Computed values

compound & case & method & remark & lowest-energy removal cost among the sites examined, any ligands taken off the surface [eV] \\
\hline
Si(111), H-capped at every top Si atom, with I in place of 7.8 H per nm² & removal of one surface atom as SiI2(g), 1.15 nm² surface cell & r²SCAN+rVV10 & not checked against measurements; an upper bound & 5.13 \\
initially bare AlN(10-10), after adsorbing 6.5 HBr per nm² & removal of one surface atom as NH3(g), 0.93 nm² cell & RPBE//r²SCAN+rVV10 & not checked against measurements; an upper bound & 2.78 \\
surface formed by adsorbing HF on bare InP(110) at an areal density of 8.2 nm⁻² & removal of one surface atom as InF3(g), 1.47 nm² surface cell & HSE06//r²SCAN+rVV10 & not checked against measurements; a rebuilt layer, which a real surface needn't reach; an upper bound & 3.03 \\
w-ZnO(10$\bar{1}$0) (wurtzite) following HCl adsorption on the clean surface to θ = 8.9 nm⁻² & removal of one surface atom as ZnCl2(g), 1.34 nm² surface cell & RPBE//r²SCAN+rVV10 & not checked against measurements; a rebuilt layer, which a real surface needn't reach; an upper bound & 0.77 \\
initially bare monoclinic ZrO2(-111), after replacing 5.3 O per nm² by 2 Br each & removal of one surface atom as ZrBr4(g), 1.33 nm² cell & HSE06//r²SCAN+rVV10 & not checked against measurements; a rebuilt layer, which a real surface needn't reach; an upper bound & 2.05 \\
palladium (111) surface, bare before adsorption, with 15.3 × 10¹⁴ H atoms/cm² adsorbed & removal of one surface atom as Pd(g), 0.79 nm² surface cell & RPBE//r²SCAN+rVV10 & not checked against measurements; an upper bound; its electronic state is in doubt; r2SCAN+rVV10's magnetism here may be an artefact & 4.02 \\
Ru(0001) surface with a (2×2) quarter-monolayer oxygen overlayer at hcp sites and 7.9 subsequently adsorbed fluorine atoms per nm² & removal of one surface atom as RuOF4(g), 1.01 nm² surface cell & rev-vdW-DF2//r²SCAN+rVV10 & not checked against measurements; an upper bound & 7.08 \\
restructured clean m-HfO$_2$(001) after substituting 2 F for each of 5.7 O atoms per nm² & removal of one surface atom as HfF4(g), 1.05 nm² surface cell & r²SCAN+rVV10 & not checked against measurements; an upper bound & 4.99 \\
nickel (111) surface, bare before adsorption, with 9.6 × 10¹⁴ Cl atoms/cm² adsorbed & removal of one surface atom as NiCl2(g), 0.62 nm² surface cell & rev-vdW-DF2//r²SCAN+rVV10 & not checked against measurements; an upper bound; its electronic state is in doubt & 1.44 \\
(0001) face of α-quartz SiO$_2$ with 9.7 geminal silanols per nm², after 3.5 OH per nm² were substituted by F & removal of one surface atom as SiF4(g), 1.44 nm² surface cell & rev-vdW-DF2//r²SCAN+rVV10 & not checked against measurements; an upper bound & 7.58 \\
NiAl(110) surface carrying 17.3 adsorbed oxygen atoms per nm², with no adsorbates beforehand & removal of one surface atom as NiO(g), 0.92 nm² surface cell & rev-vdW-DF2//r²SCAN+rVV10 & not checked against measurements; a rebuilt layer, which a real surface needn't reach; an upper bound; r2SCAN+rVV10's magnetism here may be an artefact & 7.04 \\
GaN(0001) after 7.6 HF per nm² adsorb on a surface having three Ga–OH and one Ga–H$_2$O per four top-layer Ga atoms & removal of one surface atom as NH3(g), 1.05 nm² surface cell & rev-vdW-DF2//r²SCAN+rVV10 & not checked against measurements; a rebuilt layer, which a real surface needn't reach; an upper bound; the polar slab has an unscreened field; the starting surface has a lower form & 0.46 \\
initially bare Mo(110), after adsorbing 4.8 Br per nm² & removal of one surface atom as MoBr4(g), 0.84 nm² cell & rev-vdW-DF2//r²SCAN+rVV10 & not checked against measurements; an upper bound & 10.18 \\
copper (110) surface, bare before adsorption, with 5.6 × 10¹⁴ Cl atoms/cm² adsorbed & removal of one surface atom as CuCl2(g), 0.72 nm² surface cell & RPBE//r²SCAN+rVV10 & not checked against measurements; an upper bound & 3.14 \\
aluminum (110) surface, bare before adsorption, with 2.2 × 10¹⁴ I atoms/cm² adsorbed & removal of one surface atom as Al(g), 0.90 nm² surface cell & r²SCAN+rVV10 & not checked against measurements; an upper bound & 3.95 \\
platinum (111) surface, bare before adsorption, with 7.5 × 10¹⁴ I atoms/cm² adsorbed & removal of one surface atom as PtI(g), 0.80 nm² surface cell & RPBE//r²SCAN+rVV10 & not checked against measurements; a rebuilt layer, which a real surface needn't reach; an upper bound & 3.44 \\
(0001)-oriented α-Al$_2$O$_3$ with 2.9 HCl/nm² adsorbed on a previously adsorbate-free surface & removal of one surface atom as H2O(g), 1.37 nm² surface cell & rev-vdW-DF2//r²SCAN+rVV10 & not checked against measurements; an upper bound & 2.62 \\
fully Si–OH terminated 4H-SiC(0001) (one OH per top Si) after F replaces 6.1 × 10¹⁴ OH per cm² & removal of one surface atom as CF4(g), 0.98 nm² surface cell & rev-vdW-DF2//r²SCAN+rVV10 & not checked against measurements; an upper bound; on the hexagonally stacked one of this polytype's two terraces; the starting surface has a lower form & 15.75 \\
monolayer MoS$_2$ with F_S substitutions at a density of 5.7 nm⁻² & removal of one surface atom as SF4(g), 1.40 nm² surface cell & rev-vdW-DF2//r²SCAN+rVV10 & not checked against measurements; a rebuilt layer, which a real surface needn't reach; an upper bound; its electronic state is in doubt & 12.35 \\
initially clean diamond(100)-(2×1) with symmetric dimers after adsorption of 4.0 H atoms per nm² & removal of one surface atom as CH4(g), 1.01 nm² surface cell & rev-vdW-DF2//r²SCAN+rVV10 & not checked against measurements; an upper bound; its electronic state is in doubt; r2SCAN+rVV10's magnetism here may be an artefact & 9.48 \\
initially bare Ge(100), with buckled dimers (p(2×2)), after adsorbing 1.6 HBr per nm² & removal of one surface atom as GeBr2(g), 1.28 nm² cell & RPBE//r²SCAN+rVV10 & not checked against measurements; an upper bound & 2.36 \\
hydroxyl-terminated bixbyite Y$_2$O$_3$(111) (3.1 bridging OH nm⁻²) with an additional 0.5 HF nm⁻² adsorbed & removal of one surface atom as H2O(g), 1.94 nm² surface cell & HSE06//r²SCAN+rVV10 & not checked against measurements; an upper bound & 1.95 \\
restructured clean β-Ga$_2$O$_3$(010) after a surface uptake of 10.2 HBr nm⁻² & removal of one surface atom as H2O(g), 1.37 nm² surface cell & rev-vdW-DF2//r²SCAN+rVV10 & not checked against measurements; a rebuilt layer, which a real surface needn't reach; an upper bound & 1.36 \\
(111)-oriented bixbyite-phase In$_2$O$_3$ with HCl adsorbed on its previously bare surface at an areal density of 10.1 nm⁻² & removal of one surface atom as InCl3(g), 1.78 nm² surface cell & rev-vdW-DF2//r²SCAN+rVV10 & not checked against measurements; a rebuilt layer, which a real surface needn't reach; an upper bound & 1.26 \\
TiN(100) surface carrying 8.4 adsorbed chlorine atoms per nm², with no adsorbates beforehand & removal of one surface atom as TiCl(g), 0.71 nm² surface cell & RPBE//r²SCAN+rVV10 & not checked against measurements; an upper bound & 5.62 \\
initially bare NiSi(010), in the setting Pnma, whose b is the shortest axis, after adsorbing 10.6 Cl per nm² & removal of one surface atom as Ni(g), 1.13 nm² cell & RPBE//r²SCAN+rVV10 & not checked against measurements; a rebuilt layer, which a real surface needn't reach; an upper bound; the starting surface has a lower form & 4.73 \\
rearranged hydroxylated (OH-terminated) hexagonal La$_2$O$_3$(0001) surface at an adsorbed HCl coverage of 6.7 nm⁻² & removal of one surface atom as H2O(g), 1.20 nm² surface cell & r²SCAN+rVV10 & not checked against measurements; a rebuilt layer, which a real surface needn't reach; an upper bound & 0.90 \\
iridium (111) surface, bare before adsorption, with 5.2 × 10¹⁴ I atoms/cm² adsorbed & removal of one surface atom as Ir(g), 0.76 nm² surface cell & rev-vdW-DF2//r²SCAN+rVV10 & not checked against measurements; an upper bound & 8.54 \\
initially bare amorphous InGaZnO4, after replacing 6.0 O per nm² by 2 Cl each & removal of one surface atom as ZnCl2(g), 1.16 nm² cell & HSE06//r²SCAN+rVV10 & not checked against measurements; a rebuilt layer, which a real surface needn't reach; an upper bound; one patch of a glass that a learned potential made & 1.12 \\